cubic Mg3HgS4 (P-43m), -2.25% uniaxial strain along [001]
functional: r2SCAN meta-GGA
calculated E_g^dir: 2.344 eV

L21 VFe2Ga
functional: HSE06 hybrid DFT
calculated E_g^dir: 1.838 eV